First-principles data

Task: estimate the ωB97M-V/SMD//B3LYP-D4 result for the second intermediate in the aqueous cleavage of the Si-O bond of Si(NHSiH3)2(OH)-OSiH3 (a cluster model of silicon oxynitride) by water (helped by H3PO4) (3 further explicit waters, etchant at 1 mol/L, associative path; at this point: adduct).
Answer: WBI of the Si–O bond to the leaving group 0.66, IAO atomic charge at the Si centre 1.80 e and intrinsic atomic orbital (IAO) charge of the departing oxygen -1.01 e